DFT-PBE gives Hf$_{3}$TiO$_{8}$ in P-4m2 (on the lattice of Hf3ZrO8) a ⟨d$_{NN}$⟩ of 2.049 angstrom and an average of the 4 shortest interatomic distances from the Ti site of 2.012 angstrom.